Simulation summary

LiBeZrAu (space group F-43m, cubic) was studied in revTPSS (remark: doubtful), where its m_h* (harmonic average over directions) equals 0.440 m_e.